Computed values

- Rb2PBr5 (space group I4mm, no. 107): PET-OMat-S (machine-learned potential) E_form -1.19 eV atom⁻¹
- NbSn3S8 (space group P-3m1, no. 164), at 0.5 GPa: HSE06+D3(BJ) V/N 21.0 Å3/atom